Simulation summary

## La$_{3}$YSc$_{2}$O$_{9}$ (space group P3m1, no. 156), using the La$_{3}$YLu$_{2}$O$_{9}$ cell parameters
PBEsol results
electron effective mass m*: 1.44 m_e

## ordered PbMg$_{0.5}$Zn$_{0.5}$S$_{2}$ (space group Pmm2, no. 25)
r2SCAN results
electron effective mass m*: 0.35 m_e

## La2SiO5 (space group C2/c), +3% biaxial strain in the (001) plane, other dimensions held
AM05 results
electron effective mass m*: 0.79 m_e

## C$_{2}$H$_{6}$S$_{2}$ (space group P2$_{1}$2$_{1}$2$_{1}$, no. 19)
rVV10 results
electron effective mass m*: 1.56 m_e

## C$_{6}$H$_{5}$NO$_{3}$ (space group P2$_{1}$/m, no. 11), 1 GPa
rev-vdW-DF2 results
electron effective mass m*: 2.19 m_e

## ZrO2 (space group P3121)
AM05+U results
electron effective mass m*: 0.79 m_e

## SrZrTeO$_{6}$ (space group P312, no. 149), 9 GPa
PBEsol results
electron effective mass m*: 0.54 m_e

## Zr$_{2}$N$_{2}$O (space group I4/mmm, no. 139), (100) biaxial strain, ε = +1%
HSE06 results
remark: doubtful
electron effective mass m*: 0.36 m_e

## C$_{2}$H$_{6}$Hg$_{2}$O$_{6}$S$_{2}$ (space group C2/c, no. 15), 3 GPa
rVV10 results
electron effective mass m*: 0.63 m_e

## CaLa$_{2}$O$_{4}$ (space group Cmcm, no. 63)
TASK results
electron effective mass m*: 0.97 m_e

## scheelite-type KTcO4 (space group I41/a), +0.8% biaxial strain in the (001) plane
rSCAN results
electron effective mass m*: 2.69 m_e

## S (space group C2/c, no. 15)
r2SCAN results
electron effective mass m*: 0.54 m_e

## CsSe$_{3}$Cl (space group R3m, no. 160)
PBEsol results
electron effective mass m*: 2.41 m_e

## C8H12S4 (space group P-1)
optB86b-vdW results
remark: doubtful
electron effective mass m*: 2.70 m_e

## PtSeO$_{4}$ (space group Cmcm, no. 63), 7.5 GPa
r2SCAN results
electron effective mass m*: 0.53 m_e

## C$_{18}$H$_{16}$Cl$_{2}$N$_{4}$O$_{2}$S$_{2}$ (space group P$\bar{1}$, no. 2)
LDA results
remark: doubtful
electron effective mass m*: 3.02 m_e